We ran DD-r2SCAN + one-dimensional multiphonon theory with HSE06 coupling on a H_{i} center in A-type La2O3 (total magnetic moment 0 μB for q = +1 and 1 μB for q = 0) (remark: one charge is never the lowest (negative U); from an extrapolated curve; near or past the s-wave limit, so it only shows fast capture; such values missed their lab check badly, and real capture can be far faster) and found that its electron trapping cross-section at room temperature, direct multiphonon mechanism, trap charge +1 before capture is 3.2e-13 cm².